Simulation summary

compound & symmetry & case & theory & E_vac − EF [eV] \\
\hline
Li14Pt3Au2B10C10(0001) slab & No. 166 & - & r2SCAN+D4 & 6.25 \\
Sr2N & R-3m & (0001) surface & DFT (r2SCAN) & 3.32 \\